First-principles data

1. Na2Se in Fdd2: HSE06 minimum optical phonon frequency ω_min at the Γ point (imaginary modes negative) 23.08 cm-1
2. alpha-Li2O, +4.5% [111] uniaxial strain: PBEsol minimum optical phonon frequency ω_min at the Γ point (imaginary modes negative) 372.6 cm-1, average κL at 300 K 15.12 W/m·K, c-axis κ_lat at 300 K 12.94 W/m·K, mean phonon thermal conductivity κph at 300 K, excluding phonon-isotope scattering 15.44 W/m·K
3. hexagonal Mo4ZnSiC2 in No. 187, lattice parameters set to Mo4ZnGaC2 values: PBEsol ab-plane electron-phonon resistivity at 300 K 26.33 micro-ohm cm, phonon-limited electrical resistivity ρc at 300 K 172.2 micro-ohm cm, λe-ph 0.763, electronic mean free path at T = 300 K 3.425 nm
4. cubic LiNbRhIn in No. 216: PET-OMat-S (machine-learned potential) vL (polycrystal) 5.128 km s⁻¹, vt (polycrystal) 2.755 km s⁻¹, elastic-constant Debye temperature TD 363.1 K
5. pyrochlore Cd2Ta2O7: DD-r2SCANH calculated Eg^dir 4.656 eV
6. triclinic CaMgTl2BrCl5 in No. 1, at 4 GPa: PBEsol largest Ca–ligand distance in the first coordination shell 2.782 Å, ΔV/V0 -9.357 %
7. orthorhombic BaSr3S4 in No. 65: PET-OMat-S+D3(BJ) (machine-learned potential) V/N 28.3 Å^3/atom
8. triclinic RbSnInBr5Cl in No. 1: evGW0@r2SCAN calculated E_gap 4.20 eV
9. orthorhombic SrCaAu2Zn in No. 44, +2% [001] uniaxial strain: r2SCAN electronic DOS in a window of about ±0.2 eV centered on the Fermi energy 0.429 states/eV per atom, E_strain 1.900 meV/atom, applied uniaxial stress (σ > 0 for tension) 1.208 GPa
10. WMo2Se2Te4 in P3m1, +1% biaxial strain in the (0001) plane: rVV10 E_strain 2.382 meV/atom, mean in-plane normal stress in the tension-positive convention 1.474 GPa
11. CdSc4P4S in R3m: r2SCAN minimum optical phonon frequency ω_min at the Γ point (imaginary modes negative) 30.11 cm-1
12. trigonal WTiSe3Te in No. 156: rVV10 ΔHf -0.56 eV per atom
13. rhombohedral Cd6HgSe3Te4 in No. 160: Stillinger-Weber (force field) (remark: without LO-TO splitting) highest optical phonon frequency at Γ 243 cm-1
14. tetragonal KGaGeS4 in No. 82: MACE-MPA-0 (machine-learned potential) Hill-averaged shear modulus GH 13.54 GPa, VRH-averaged elastic modulus E 33.90 GPa, C11 46.88 GPa, C12 11.13 GPa, C13 14.72 GPa, C33 32.18 GPa
15. Cd3ZnSe3Te in Cm, +0.75% uniaxial strain along [100]: MACE-MPA-0 (machine-learned potential) minimum optical phonon frequency ω_min at the Γ point (imaginary modes negative) 33.12 cm-1
16. hexagonal CdZnSSe in No. 186: PBEsol ΔHf -0.66 eV per atom
17. AlB2-type ZrB2, -2.4% [1-100] uniaxial strain: r2SCAN mean lateral strain ε_lat 0.367 %
18. trigonal Sn2GeSSe5 in No. 156: PET-MAD-S 1.6+D3(BJ) (machine-learned potential) C44 9.16 GPa, Hill-averaged Poisson ratio 0.296
19. cubic Au6InSn in No. 225: GAM ΔHf -0.09 eV per atom
20. monoclinic Al2SSe2 in No. 12: rMGGAC hole conductivity effective mass (directional harmonic mean) 1.091 m₀
21. orthorhombic HfMo2O in No. 65: PBEsol+DMFT largest long-lived d-shell local moment in the paramagnetic state 0.122 Bohr magnetons, largest instantaneous d-shell moment m_inst 1.729 Bohr magnetons, quasiparticle mass renormalization 1.111
22. fergusonite LaNbO4, +0.8% [001] uniaxial strain: PBEsol E_strain 0.371 meV/atom, applied uniaxial stress (σ > 0 for tension) 1.088 GPa
23. orthorhombic WRh in No. 51, (010) biaxial strain, ε = +2.4%: r2SCAN V/N 15.2 Å^3/atom
24. BaSrSi4 in Immm: r2SCAN V/N 24.3 Å^3/atom
25. monoclinic Au2Ge2BiSb in No. 6, -1% [001] uniaxial strain: r2SCAN (remark: doubtful: the k-mesh, or the interpolation on it, may be too coarse) unit-cell parameter b 4.049 Å, unit-cell edge length c 6.680 Å
26. rhombohedral Mg2HgZn2Te5 in No. 160: PET-OMat-S (machine-learned potential) bulk modulus 37 GPa
27. MgBeZnTe3 in P3m1: r2SCAN conduction-band effective mass 0.17 m₀
28. Ta3MoSi2C2 in P3m1: HSE06 V/N 13.4 Å^3/atom
29. tetragonal KCd2InSe4 in No. 121: r2SCAN+D3(BJ)-ATM (remark: doubtful: it relaxed to a cell whose proportions differ from the given one's by over 8%) static k value 10.7
30. tetragonal HfRuIrSi2 in No. 119: HSE06 calculated E_gap 0.00 eV
31. SrZrAu2 in P4/mmm: HSE06 electronic DOS in a window of about ±0.2 eV centered on the Fermi energy 0.612 states/eV per atom, mean Fermi speed 4.913 10⁵ m/s
32. tetragonal Mg2Zr3Cu in No. 123: LDA (remark: doubtful: it includes the strain energy of another functional's geometry) ΔHf 0.03 eV per atom